Computed values

Compound  Space group  Method  Result  expt.
CaSi2S5  C2/m  r2SCAN  density 1.97 g cm⁻³; atomization energy per atom 4.42 eV/atom  -
ordered Hg0.75Zn0.25F  P2_1/c, no. 14  r2SCAN+rVV10  density 9.52 g cm⁻³; energy relative to the most stable decomposition products 18 meV/atom; atomization energy per atom 2.59 eV/atom  -
Ti5TaBi2  P4/mmm  r2SCAN  density 9.23 g cm⁻³; energy relative to the most stable decomposition products 67 meV/atom; atomization energy per atom 4.61 eV/atom; electronic DOS g(E_F) 0.74 per eV per atom  -
AlAgSrGe2  I-4m2, no. 119  r2SCAN  density 5.71 g cm⁻³; energy relative to the most stable decomposition products 67 meV/atom; atomization energy per atom 3.56 eV/atom; electronic DOS g(E_F) 0.41 per eV per atom  -
In2Sc3Cu5O10  C2/m, no. 12  r2SCAN  density 5.32 g cm⁻³; energy relative to the most stable decomposition products 36 meV/atom; atomization energy per atom 5.29 eV/atom  -
gallium vanadate (GaVO4)  I-4, no. 82  r2SCAN+U  density 2.63 g cm⁻³; energy relative to the most stable decomposition products 36 meV/atom  -
Al2PtNa2  R-3m, no. 166  r2SCAN  density 5.40 g cm⁻³; energy relative to the most stable decomposition products 142 meV/atom; atomization energy per atom 3.45 eV/atom; electronic DOS g(E_F) 0.30 per eV per atom  -
CuPd7S8  P2/m  r2SCAN  density 6.40 g cm⁻³; energy relative to the most stable decomposition products 10 meV/atom; atomization energy per atom 3.95 eV/atom; electronic DOS g(E_F) 0.26 per eV per atom  -
SnNiLaSr  Pnma, no. 62  r2SCAN  density 5.93 g cm⁻³; energy relative to the most stable decomposition products 183 meV/atom; atomization energy per atom 3.87 eV/atom; electronic DOS g(E_F) 0.74 per eV per atom  -
OsCa2O6  P4_2/mnm, no. 136  r2SCAN  density 4.93 g cm⁻³; energy relative to the most stable decomposition products -6 meV/atom; atomization energy per atom 5.32 eV/atom  -
La3SiTe2  I4/mmm, no. 139  r2SCAN+rVV10  density 5.91 g cm⁻³; energy relative to the most stable decomposition products 52 meV/atom; atomization energy per atom 5.28 eV/atom; electronic DOS g(E_F) 0.48 per eV per atom  -
Hf4Y3N8  C2/m, no. 12  r2SCAN  density 8.88 g cm⁻³; atomization energy per atom 7.01 eV/atom; electronic DOS g(E_F) 0.165 per eV per atom  -
Ta4Ir4Sr7KO24  P-1, no. 2  r2SCAN  density 8.34 g cm⁻³; energy relative to the most stable decomposition products 12 meV/atom; atomization energy per atom 6.16 eV/atom; electronic DOS g(E_F) 0.28 per eV per atom  -
Bi12SiO20  I23  r2SCAN  density 9.08 g cm⁻³; energy relative to the most stable decomposition products -13 meV/atom; atomization energy per atom 4.16 eV/atom  density 9.21 g/cm³ (single crystal, 298 K)
LaScNi4  F-43m  r2SCAN  density 7.80 g cm⁻³; atomization energy per atom 4.75 eV/atom; electronic DOS g(E_F) 0.38 per eV per atom  -
Cs2Ba3Ag18  R-3m  r2SCAN+rVV10  density 7.48 g cm⁻³; energy relative to the most stable decomposition products 39 meV/atom; atomization energy per atom 2.91 eV/atom; electronic DOS g(E_F) 0.40 per eV per atom  -